DFT results

Calculations on a Ga atom (bonded to 4 O; 2.02 Å from the defect) at an O vacancy (charge +2; the missing O was bonded to 3 Ga; nearest metals Ga at 1.5 Å, Ga at 2.0 Å, Ga at 2.8 Å, Ga at 3.0 Å and Ga at 3.4 Å) in gallium zinc oxide (amorphous, 5 Ga per 1 Zn) with DFT (r2SCAN) (remark: not checked against measurements; a learned potential made the glass; without the cell's charged background, about 0.2 eV higher per unit of positive charge; with the core hole its sign may differ) yield an initial-state Ga 1s binding energy relative to the average for gallium in the defect-free film of -0.35 eV and an initial-state Ga 1s core-level binding energy shift relative to the same atom in the defect-free structure of -0.23 eV. Calculations on a Ga atom (neighbours O at 1.82, 1.84, 1.84 and 1.85 Å; nearest metal Zn at 3.05 Å) in gallium zinc oxide (amorphous, 1 Ga per 5 Zn) (pristine structure from quench run 3) with DFT (r2SCAN) (remark: not checked against measurements; a learned potential made the glass) yield an initial-state Ga 1s binding energy relative to the average for gallium in the defect-free film of 0.17 eV. With DFT (r2SCAN), we obtain for a Ga atom (bonded to 5 O; 3.99 Å from the defect) at an O vacancy holding one H (charge +1; as H on metal; the missing O was bonded to 3 In and 1 Ga; nearest metals In at 2.5 Å, In at 2.5 Å, In at 2.7 Å, Ga at 2.7 Å and In at 3.0 Å) in amorphous In-Ga oxide (In:Ga = 1:1) (remark: not checked against measurements; a learned potential made the glass; includes a lasting rearrangement of the glass; without the cell's charged background, about 0.2 eV higher per unit of positive charge; with the core hole its sign may differ) an initial-state Ga 1s binding energy relative to the average for gallium in the defect-free film of -0.05 eV and an initial-state Ga 1s core-level binding energy shift relative to the same atom in the defect-free structure of -0.18 eV. Calculations on a Ga atom (bonded to 5 O; 2.42 Å from the defect) at two interstitial H from a split H2 (charge 0; as one H on metal and a hydroxyl; the metals nearest to either H are Zn at 1.6 Å, Ga at 2.4 Å, Zn at 2.5 Å, Ga at 2.6 Å and Zn at 2.7 Å) in a-InGaZnO4 (low density, 5.53 g/cc) with DFT (r2SCAN) (remark: not checked against measurements; a learned potential made the glass; with the core hole its sign may differ) yield an initial-state Ga 1s binding energy relative to the average for gallium in the defect-free film of -0.10 eV and an initial-state Ga 1s core-level binding energy shift relative to the same atom in the defect-free structure of 0.55 eV. Calculations on a Ga atom (bonded to 4 O; 3.92 Å from the defect) at an O vacancy (charge 0; the missing O was bonded to 3 In; nearest metals In at 1.9 Å, In at 1.9 Å, In at 2.3 Å, Zn at 3.5 Å and Zn at 3.5 Å) in amorphous multicomponent oxide with In, Ga and Zn cations in a mole ratio of 3:1:2 with DFT (r2SCAN) (remark: not checked against measurements; a learned potential made the glass; with the core hole its sign may differ) yield an initial-state Ga 1s binding energy relative to the average for gallium in the defect-free film of 0.42 eV and an initial-state Ga 1s core-level binding energy shift relative to the same atom in the defect-free structure of 0.01 eV. With DFT (r2SCAN), we obtain for a Ga atom (bonded to 4 O; 3.01 Å from the defect) at an O vacancy holding one H (charge +1; as H on metal; the missing O was bonded to 3 Ga; nearest metals Ga at 1.7 Å, Ga at 2.1 Å, Ga at 2.3 Å, Ga at 3.3 Å and Ga at 3.3 Å) in Ga2O3 in the amorphous phase (remark: not checked against measurements; a learned potential made the glass; without the cell's charged background, about 0.2 eV higher per unit of positive charge; with the core hole its sign may differ) an initial-state Ga 1s binding energy relative to the average for gallium in the defect-free film of 0.32 eV and an initial-state Ga 1s core-level binding energy shift relative to the same atom in the defect-free structure of -0.10 eV. Calculations on a Ga atom (bonded to 5 O; 3.77 Å from the defect) at interstitial H (charge -1; as H on metal; nearest metals In at 1.8 Å, Ga at 2.5 Å, Zn at 2.7 Å, In at 3.0 Å and Ga at 3.1 Å) in amorphous In-Ga-Zn oxide (In:Ga:Zn = 3:2:1) with DFT (r2SCAN) (remark: not checked against measurements; a learned potential made the glass; usually not the lowest form at this charge; without the cell's charged background, about 0.2 eV higher per unit of positive charge; with the core hole its sign may differ) yield an initial-state Ga 1s binding energy relative to the average for gallium in the defect-free film of 0.00 eV and an initial-state Ga 1s core-level binding energy shift relative to the same atom in the defect-free structure of -0.07 eV. Calculations on a Ga atom (bonded to 5 O; 2.21 Å from the defect) at an O vacancy holding one H (charge +1; as H on metal; the missing O was bonded to 3 Ga; nearest metals Ga at 1.7 Å, Ga at 2.1 Å, Ga at 2.2 Å, Ga at 3.4 Å and Ga at 3.6 Å) in amorphous In-Ga oxide (In:Ga = 1:5) with DFT (r2SCAN) (remark: not checked against measurements; a learned potential made the glass; the structure isn't a minimum in HSE06; without the cell's charged background, about 0.2 eV higher per unit of positive charge; with the core hole its sign may differ) yield an initial-state Ga 1s binding energy relative to the average for gallium in the defect-free film of 0.43 eV and an initial-state Ga 1s core-level binding energy shift relative to the same atom in the defect-free structure of 0.25 eV. Calculations on a Ga atom (bonded to 4 O; 3.60 Å from the defect) at an O vacancy with one H 2.4 Å away (charge -1; as H on metal; the missing O was bonded to 1 Ga and 3 Zn; the metals nearest to the vacant site are Zn at 1.6 Å, Ga at 1.8 Å, Zn at 2.0 Å, Zn at 2.5 Å and Zn at 3.5 Å) in gallium zinc oxide (amorphous, 1 Ga per 2 Zn) with DFT (r2SCAN) (remark: not checked against measurements; a learned potential made the glass; metals trap two of the electrons, and in HSE06 such forms are almost never as stable as charge +1; without the cell's charged background, about 0.2 eV higher per unit of positive charge; with the core hole its sign may differ) yield an initial-state Ga 1s binding energy relative to the average for gallium in the defect-free film of 0.25 eV and an initial-state Ga 1s core-level binding energy shift relative to the same atom in the defect-free structure of 0.02 eV. Calculations on a Ga atom (bonded to 5 O; 3.81 Å from the defect) at an O vacancy (charge +2; the missing O was bonded to 1 In and 2 Ga; nearest metals Ga at 2.3 Å, Ga at 2.4 Å, In at 2.6 Å, Zn at 2.8 Å and Ga at 3.1 Å) in amorphous In-Ga-Zn oxide (In:Ga:Zn = 2:3:1) with DFT (r2SCAN) (remark: not checked against measurements; a learned potential made the glass; includes a lasting rearrangement of the glass; without the cell's charged background, about 0.2 eV higher per unit of positive charge; with the core hole its sign may differ) yield an initial-state Ga 1s binding energy relative to the average for gallium in the defect-free film of 0.19 eV and an initial-state Ga 1s core-level binding energy shift relative to the same atom in the defect-free structure of -0.02 eV. Calculations on a Ga atom (bonded to 4 O; 3.36 Å from the defect) at an O vacancy (charge 0; the missing O was bonded to 1 In and 2 Ga; nearest metals Ga at 1.7 Å, In at 1.8 Å, Ga at 2.4 Å, Ga at 3.4 Å and Ga at 3.4 Å) in amorphous In-Ga oxide (In:Ga = 1:2) with DFT (r2SCAN) (remark: not checked against measurements; a learned potential made the glass; it may ionize in a larger cell; with the core hole its sign may differ) yield an initial-state Ga 1s binding energy relative to the average for gallium in the defect-free film of 0.18 eV and an initial-state Ga 1s core-level binding energy shift relative to the same atom in the defect-free structure of 0.30 eV. Calculations on a Ga atom (bonded to 4 O; 3.11 Å from the defect) at interstitial H (charge -1; as H on metal; nearest metals Ga at 1.5 Å, In at 2.5 Å, Ga at 2.6 Å, Ga at 3.1 Å and In at 3.4 Å) in indium gallium oxide (amorphous, 2 In per 1 Ga) with DFT (r2SCAN) (remark: not checked against measurements; a learned potential made the glass; usually not the lowest form at this charge; includes a lasting rearrangement of the glass; without the cell's charged background, about 0.2 eV higher per unit of positive charge; with the core hole its sign may differ) yield an initial-state Ga 1s binding energy relative to the average for gallium in the defect-free film of 0.02 eV and an initial-state Ga 1s core-level binding energy shift relative to the same atom in the defect-free structure of 0.26 eV. Calculations on a Ga atom (bonded to 4 O; 3.75 Å from the defect) at an O vacancy holding one H (charge +1; as H on metal; the missing O was bonded to 1 In, 2 Ga and 1 Zn; nearest metals Ga at 1.8 Å, In at 2.3 Å, Ga at 2.8 Å, Zn at 2.9 Å and Zn at 3.2 Å) in amorphous In-Ga-Zn oxide (In:Ga:Zn = 1:4:1) with DFT (r2SCAN) (remark: not checked against measurements; a learned potential made the glass; without the cell's charged background, about 0.2 eV higher per unit of positive charge; with the core hole its sign may differ) yield an initial-state Ga 1s binding energy relative to the average for gallium in the defect-free film of 0.05 eV and an initial-state Ga 1s core-level binding energy shift relative to the same atom in the defect-free structure of 0.23 eV. Calculations on a Ga atom (bonded to 4 O; 3.11 Å from the defect) at an O vacancy with one H 3.0 Å away (charge -1; as H on metal; the missing O was bonded to 1 In and 2 Zn; the metals nearest to the vacant site are In at 1.5 Å, Zn at 1.7 Å, Zn at 2.6 Å, Ga at 3.1 Å and Zn at 3.1 Å) in amorphous multicomponent oxide with In, Ga and Zn cations in a mole ratio of 1:1:4 with DFT (r2SCAN) (remark: not checked against measurements; a learned potential made the glass; metals trap two of the electrons, and in HSE06 such forms are almost never as stable as charge +1; without the cell's charged background, about 0.2 eV higher per unit of positive charge; with the core hole its sign may differ) yield an initial-state Ga 1s binding energy relative to the average for gallium in the defect-free film of 0.19 eV and an initial-state Ga 1s core-level binding energy shift relative to the same atom in the defect-free structure of 0.10 eV. With DFT (r2SCAN), we obtain for a Ga atom (bonded to 4 O; 3.12 Å from the defect) at interstitial H (charge -1; as a hydroxyl; nearest metals Ga at 2.4 Å, Ga at 2.6 Å, Ga at 2.9 Å, Zn at 3.0 Å and Ga at 3.1 Å) in gallium zinc oxide (amorphous, 2 Ga per 1 Zn) (remark: not checked against measurements; a learned potential made the glass; metals trap two of the electrons; without the cell's charged background, about 0.2 eV higher per unit of positive charge; with the core hole its sign may differ) an initial-state Ga 1s binding energy relative to the average for gallium in the defect-free film of -0.20 eV and an initial-state Ga 1s core-level binding energy shift relative to the same atom in the defect-free structure of -0.52 eV. With DFT (r2SCAN), we obtain for a Ga atom (bonded to 4 O; to 5 O without the defect; 2.32 Å from the defect) at an O vacancy holding two H (charge +2; as one H on metal and a hydroxyl; the missing O was bonded to 2 In, 1 Ga and 1 Zn; nearest metals In at 2.2 Å, Zn at 2.2 Å, In at 2.3 Å, Ga at 2.3 Å and In at 3.4 Å) in amorphous multicomponent oxide with In, Ga and Zn cations in a mole ratio of 5:1:3 (remark: not checked against measurements; a learned potential made the glass; without the cell's charged background, about 0.2 eV higher per unit of positive charge; with the core hole its sign may differ) an initial-state Ga 1s binding energy relative to the average for gallium in the defect-free film of 0.34 eV and an initial-state Ga 1s core-level binding energy shift relative to the same atom in the defect-free structure of 0.42 eV.